Task: estimate the r2SCAN+rVV10 result for the reaction O-SiH3* + iPrOH → O-SiH2(OiPr)* + H2 (co-reactant's ligand exchange; following O-H* + SiH3(NiPr2) → O-SiH3* + HNiPr2; the grafted Si is bonded to one O of the surface) on (101) face of α-cristobalite (SiO$_2$) bearing 4.9 single silanols (≡Si–OH) per square nanometre (1.63 nm² supercell).
Answer: lower limit of the transition-state imaginary vibrational frequency 899 cm⁻¹

Q: What does r2SCAN+rVV10 give for the etch step (*Ge)2SiCl2 + Cl2(g) → (*Ge)SiCl3 + *GeCl (Cl2 breaking the Si-Ge back bond; once the site has reacted with 1 Cl2) on Si$_{0.5}$Ge$_{0.5}$(100)(2×1) with two Cl per dimer (one on each atom) (Si center, neighbors before reaction Cl (2.03 Å), Cl (2.09 Å), Ge (2.37 Å) and Ge (2.43 Å), scission of the 2.43 Å bond, 1.22 nm² cell) (remark: includes the strain of a crowded layer; one random arrangement of the alloy; so low a frequency is only rough)?
A: The lower limit of the transition-state imaginary vibrational frequency is 72 cm⁻¹.

Q: What does r2SCAN+rVV10 give for the reaction ZnEt2 → ZnEt* + Et* (dissociative adsorption) on monoclinic ZrO$_2$($\bar{1}$11), bare (1.33 nm² supercell) (remark: the saddle may be that of another motion; so low a frequency is only rough)?
A: The lower limit of the transition-state imaginary vibrational frequency is 78 cm⁻¹.

Q: What does r2SCAN+rVV10 give for the reaction O-H* + WCl6 → O-WCl5* + HCl (first ligand exchange) on hydroxylated α-Al2O3(0001), with 15.3 bridging OH per nm² (1.37 nm² cell) (remark: the saddle covers only a later part of the step; so low a frequency is only rough)?
A: The lower limit of the transition-state imaginary vibrational frequency is 98 cm⁻¹.

Task: estimate the r2SCAN+rVV10 result for the reaction WF6 → WF5* + F* (dissociative adsorption) on bare Cu2O(111) (1.24 nm² supercell) (remark: other bonds change too; so low a frequency is only rough).
Answer: lower limit of the transition-state imaginary vibrational frequency 97 cm⁻¹